Formula	Symmetry	System	Method	Remark	Result
gaseous RuCl2(NH2)	-	name: amidodichlororuthenium	binary-encounter-Bethe (BEB) theory on G0W0 levels//ωB97X-D3(BJ)	not checked against measurements	total electron ionization cross section at 70 eV 15.9 Å²; total electron ionization cross section at 100 eV 15.4 Å²; total electron ionization cross section at 200 eV 12.2 Å²; total electron ionization cross section at 500 eV 7.14 Å²; total electron ionization cross section at 1000 eV 4.32 Å²
Mo3Al	Pm-3n	Os on Al's site	PBEsol on r2SCAN geometries	not checked against measurements	solution energy of Os relative to bulk Os and bulk Al 1.56 eV
a-GaZnO (Ga:Zn = 1:2)	-	O atom (bonded to 1 Ga and 3 Zn; 3.99 Å from the defect) (the higher in coupling of 2 such) at an O vacancy (charge +2; the missing O was bonded to 2 Ga and 1 Zn; nearest metals Zn at 2.8 Å, Ga at 2.9 Å, Ga at 3.0 Å, Zn at 3.0 Å and Ga at 3.3 Å)	HSE06 on r2SCAN geometries	such values missed their lab check; a learned potential made the glass; includes a lasting rearrangement of the glass	nuclear quadrupole coupling constant C_Q of ¹⁷O 3.06 MHz
amorphous Ru50Zr50 with one added B atom	-	starting positions at the largest voids, after relaxation, mean over sites	RPBE on r2SCAN geometries	not checked against measurements; a learned potential made the glass	insertion energy relative to bulk B -0.71 eV; solution energy at the transition state of the lowest-barrier hop (bulk B reference) -0.03 eV
Sn(OH)2F–OSn(OH)3 + H3O⁺(aq) (Sn–O acid hydrolysis, SnO2 cluster model)	-	3 more waters included explicitly, 1 mol dm⁻³ etchant, proceeds by hydrolysis	ωB97M-V/SMD//B3LYP-D4	this method missed its lab check; the change with temperature is unreliable; the metal has fewer neighbors than in many solids, so may react far more easily than its film; the metal may hold too few waters; ωB97M-V's barriers on metals are below measured ones; forms with a further bridge, which can be much lower, were left out	Gibbs free energy barrier at 80 °C (largest rise from the reactants or any preceding minimum) 51.5 kJ/mol; log10(k_Eyring/s⁻¹) per bond at 80 °C with 1 mol/L etchant 5.2; Gibbs free energy barrier at 160 °C (largest rise from the reactants or any preceding minimum) 53.1 kJ/mol; log10(k_Eyring/s⁻¹) per bond at 160 °C with 1 mol/L etchant 6.6
cyclo[CCH(O)CH2CH2CHCHCH2CH2]_ads → cyclo[CCH(O)CH2CH2CCHCH2CH2]_ads + H_ads at the iridium (100) surface	-	-	r2SCAN+rVV10//rev-vdW-DF2	not checked against measurements	reaction energy for separately adsorbed reactants and products -0.63 eV
Al(N(CH3)2)(Cp)(ads) → Al(N(CH3)2)(ads) + Cp(ads) on Ni2Al3(10-11) (Al termination)	-	-	harmonic transition-state theory on RPBE//rev-vdW-DF2	-	log₁₀ of the forward rate constant kf (s⁻¹) at 200 °C 7.6; log₁₀ of the forward rate constant kf (s⁻¹) at 300 °C 8.6; log₁₀ of the forward rate constant kf (s⁻¹) at 400 °C 9.4; log10 of the reverse rate constant in s⁻¹ at 300 °C, per site at unit coverages 6.1
β-silicon nitride	-	silver on the silicon site, q = -1, S = 1, approx. Cs point group	DD-PBE0 on HSE06 geometries	-	net unpaired spin on all silver atoms combined 0.64 electrons; net unpaired spin on all nitrogen atoms combined 1.31 electrons; net unpaired spin on all silicon atoms combined 0.06 electrons
amorphous InGaZnO_x (In/Ga/Zn molar ratio 4/1/1)	-	Zn atom (bonded to 5 O; 3.50 Å from the defect) at an O vacancy holding one H (charge -1; as H on metal; the missing O was bonded to 3 In; nearest metals In at 1.4 Å, In at 2.2 Å, In at 2.6 Å, In at 3.6 Å and Ga at 3.8 Å)	HSE06 on r2SCAN geometries	such values missed their lab check; a learned potential made the glass; metals trap two of the electrons, and in HSE06 such forms are almost never as stable as charge +1; includes a lasting rearrangement of the glass	C_Q(⁶⁷Zn) 14.9 MHz
O-deficient site (V_O) with added N close to the a-Al2O3/a-InGa3Zn2O8 interface	-	5.2 Å into the a-Al2O3 from interface 1	HISS	one site in one model; a lower structure may be missing; includes a wider rearrangement of the stack; not checked against measurements	N binding energy at fixed charge state q = +2 (free-atom reference, positive = bound) 2.25 eV
the second transition state in the aqueous cleavage of the Si-N bond of Si(OH)3-NHSi(CH3)3 (a cluster model of SiCN) by water (helped by H3PO4)	-	3 further explicit waters, etchant at 1 mol/L, associative path; at this point: H transfer	ωB97M-V/SMD//B3LYP-D4	-	Wiberg index of the scissile Si–N bond to the leaving group 0.45; intrinsic atomic orbital (IAO) charge on the Si center 1.85 e; charge of the departing N atom in the intrinsic atomic orbital basis -0.91 e
beta-Ga2O3	C2/m	Be on Ga's site next to Zr on Ga's site, charge +1, spin 1/2, on the Ga site with 4 O at a mean 1.84 Å and the Ga site with 6 O at a mean 2.00 Å, about C1 symmetry, nucleus: Zr with 6 O at 2.02 to 2.16 Å, part of the defect, 4.69 Å from the atom with the most spin	PBEsol on HSE06 geometries	the isotropic part is numerically unsure by about 3 MHz; the isotropic part lacks core polarization	a_iso(⁹¹Zr) -0.10 MHz